Calculated properties

- C12H18N4O6U (space group P-1): r2SCAN+rVV10 elastic stiffness C45 0.5 GPa, elastic stiffness C46 1.0 GPa, elastic stiffness C56 1.1 GPa
- CaRh3GeSi (space group P-6m2): DFT (r2SCAN) mean atomic volume 16.6 Å^3/atom